{"compound": "Zn2SiTe4", "space_group": "I-42m, no. 121", "method": "derived from the RPA on the volume (on r2SCAN's orbitals)", "density calculated in the random-phase approximation [g/cm3]": 5.28}